First-principles data

Q: What does rev-vdW-DF2 give for the RhCl2 adsorbate on Rh(211)?
A: The d_min(Rh_ads-Rh_surf) is 2.55 angstrom, the shortest Cl-Rh distance (adsorbate Cl, surface Rh) is 2.41 angstrom and the longest rhodium-chlorine bond length in the adsorbate is 2.46 angstrom.

Q: What does rev-vdW-DF2 give for an ordered monolayer of the carboxylic acid C9H18O2 (R-COOH → RCOO* + H*, R = octyl, H* on a surface anion) on bare monoclinic ZrO2(-111) (2.25 molecules per nm², 1 per cell) (remark: this kind of calculation missed its lab check; such changes were mostly too negative)?
A: The vacuum level shift ΔE_vac on coating, excluding band bending is -1.15 eV.

Q: What does r2SCAN meta-GGA give for F diffusing interstitially in TiSi [Pnma, #62] (at the highest-energy saddle point for 3D diffusion, F coordinated by 1 Si and 2 Ti) (remark: rough, from a coarse k-mesh)?
A: The relaxation volume ΔV_rel is 14.5 Å3.

Task: estimate the HSE06 hybrid DFT result for V_O–2F complex near the interface of a-HfO2 on a-InGaZn4O7 (d_int = 0.9 Å (in a-InGaZn4O7, from interface #2)) (remark: one site in one model).
Answer: integrated spin density in charge state 0 0.00 μB

Q: What does r²SCAN + Landauer transport give for the metal-to-metal interface of fcc Cu(111) with an interfacial S dose of 3 × 10¹⁴ at/cm² (bottom to top, close-packed rows parallel, leads twinned) (remark: this method missed its lab check on sharp joins of pure metals; an idealized interface)?
A: The RA is 0.377 fΩ m², the mean electron reflectance is 29.6 % and the area-normalized Landauer conductance is 0.7853 ×10¹⁵ S/m².

Task: estimate the HISS result for Ti substituting for Ga (TiGa) in zincblende GaAs [F-43m, #216] (total spin moment of 0 μB in the +1 charge state and 1 μB in the 0 charge state) (remark: such barriers missed their lab check, and real ones can be far lower).
Answer: classical barrier to hole trapping by the defect in charge state 0, from configuration-coordinate curves 0.01 eV and Marcus activation energy for hole capture by the defect in charge state 0 0.01 eV

Q: What does HSE06 ΔSCF on r²SCAN+rVV10 geometries give for a surface Si atom (bonded to 3 N, and to C of the adsorbate; 0.9 Å below the adsorbate-free surface's top heavy atom) beside reacted C2H4 (inserted into a surface Si-N bond) on amorphous Si3N4 (NH2: 4.3 nm⁻², NH: 4.3 nm⁻²) (surface coverage 0.86 nm⁻²) (remark: its lab check passed, but had no case like this; one small patch, and a learned potential made the glass; the surface is metastable, as it has a lower form; other products may be lower)?
A: The EB(Si 2p3/2) (adsorbate-free surface E_vac = 0, calibrated to one experimental line) is 105.31 eV and the ΔBE(Si 2p3/2) vs. the substrate peak is 0.05 eV.

Q: What does scalar-relativistic r²SCAN give for an isolated neutral Se–Hg atom pair (unrestricted formalism, lowest electronic state obtained)?
A: The total spin squared ⟨S²⟩ at an interatomic distance of 0.35 Å is 1.00, the total spin squared ⟨S²⟩ at an interatomic distance of 0.4 Å is 2.00, the total spin squared ⟨S²⟩ at an interatomic distance of 0.45 Å is 2.02, the total spin squared ⟨S²⟩ at an interatomic distance of 0.5 Å is 0.00, the total spin squared ⟨S²⟩ at an interatomic distance of 0.6 Å is 0.77 and the total spin squared ⟨S²⟩ at an interatomic distance of 0.7 Å is 0.71.

Q: What does detailed balance with unit sticking on r²SCAN+rVV10//rev-vdW-DF2 give for CH3CHCHC(CH3)O adsorbed on Al-terminated θ-CuAl2(001) (remark: the same calculation in rev-vdW-DF2 missed its lab check on binding energies)?
A: The log10(k_des/s⁻¹) at 200 °C is -8.8, the log10(k_des/s⁻¹) at 300 °C is -4.0 and the log10(k_des/s⁻¹) at 400 °C is -0.6.

Task: estimate the RPBE//r²SCAN+rVV10 result for the etch step HBr(g) → Br (on 1 Ti) + H (on 1 O) (HBr splitting its H-Br bond, starting over Ti and O) on clean (101) surface of anatase TiO2 (surface unit cell of 1.16 nm²) (remark: not checked against measurements).
Answer: adsorption energy before reaction (negative if bound) 0.05 eV and ΔE_rxn (separated reactants → product) -0.44 eV

Q: What does r²SCAN (VASP) give for interstitial helium at an intrinsic stacking fault on the (111) plane of C [Fd-3m, #227] (0 charge state, referenced to its preferred site in the bulk) (remark: not checked against measurements)?
A: The site energy ΔE for 6-fold C coordination, 1.0 Å from the central plane of the planar defect is -1.460 eV, the site energy ΔE for 4-fold C coordination, 3.4 Å from the central plane of the planar defect is 0.015 eV and the site energy ΔE for 4-fold C coordination, 9.0 Å from the central plane of the planar defect is 0.000 eV.

Task: estimate the harmonic transition-state theory on r²SCAN+rVV10//rev-vdW-DF2 result for the reaction SiH3SiH2SiH2* → SiH3SiH2* + SiH2* on Si-terminated ZrSi2(021) (axes c < a < b) (remark: the same calculation in rev-vdW-DF2 missed its lab check on barriers).
Answer: log10(k1/s⁻¹), forward step, T = 200 °C 5.7, log10(k1/s⁻¹), forward step, T = 300 °C 7.0, log10(k1/s⁻¹), forward step, T = 400 °C 7.9 and base-10 logarithm of the per-site reverse rate constant in s⁻¹ at 300 °C and unit coverages 1.2